DFT results

At the DFT (PBEsol) level, the (100) surface plane of SrPd2GaSn intermetallic (P4/nmm) (4.6 Å thick) shows a DOS near EF (about ±0.2 eV) of 0.492 states/eV per atom.